Computed values

With r2SCAN+U, we obtain for V3MoO6 (Ia-3) a computed least direct gap of 0.72 eV.

Calculations on DyAsO4 (I41/amd) with HSE06 (remark: 4f levels left out) yield a computed least direct gap of 6.05 eV.